At the r2SCAN level, In$_2$AlGaS$_4$ (space group Cm) (-0.5% biaxial strain in the (010) plane) shows a static k value of 26.1.
At the r2SCAN level, AsNa<sub>3</sub>Sb<sub>2</sub>Sr<sub>3</sub> (space group P-62m) (pressurized to 3 GPa) shows a static k value of 13.3.
According to r2SCAN, BiIn<sub>2</sub>O<sub>6</sub>Sb (space group Pmn2<sub>1</sub>) (+2% axial strain along [001] at fixed cross-section) has a static k value of 27.9.
At the r2SCAN level, Al<sub>2</sub>Cd<sub>2</sub>S<sub>6</sub>Zn (space group P1) (using the ZnCd<sub>2</sub>Al<sub>2</sub>Se<sub>6</sub> cell parameters) shows a static k value of 9.6.
At the PBEsol level, F<sub>4</sub>O<sub>2</sub>Rb<sub>2</sub>Te (space group I4/m) (-2.4% axial strain along [001] at fixed cross-section) shows a static k value of 5.5.
At the PBEsol level, ClILi<sub>2</sub> (space group I-42d) (biaxially strained by -3% in the (001) plane) shows a static k value of 5.1.
At the PBEsol level, Cd2Sn3O8 (space group C2/m) (at 3 GPa) (remark: doubtful) shows a static k value of 10.6.
At the r2SCAN level, cadmium carbodiimide (CdCN<sub>2</sub>) (space group R-3m) (-0.75% [11-20] uniaxial strain) shows a static k value of 11.0.
At the PBEsol level, Al<sub>2</sub>GaN<sub>3</sub> (space group Imm2) (-0.75% [001] uniaxial strain) shows a static k value of 9.0.
According to r2SCAN, silicon(IV) oxide (SiO<sub>2</sub>) (space group Ibam) (biaxially strained by -3.6% in the (010) plane) has a static k value of 4.6. Experimentally, unstrained SiO2 (amorphous, quartz glass) has a static permittivity of 3.8.
According to r2SCAN, Sr2AlBiO6 (space group I4/m) has a static k value of 18.4.
According to PBEsol, calcium nitride bromide (Ca<sub>2</sub>NBr) (space group R3m) has a static k value of 13.3.
At the PBEsol level, BaIn<sub>2</sub>SeTe<sub>3</sub> (space group C2) shows a static k value of 14.1.
According to r2SCAN, At<sub>4</sub>Cs<sub>3</sub>Fr (space group Im-3m) has a static k value of 7.4.
At the PBEsol level, Cu<sub>2</sub>F<sub>6</sub>Ti (space group P-31m) (remark: doubtful) shows a static k value of 17.2.
At the r2SCAN level, tungsten dinitride (WN<sub>2</sub>) (space group P-6m2) shows a static k value of 13.3.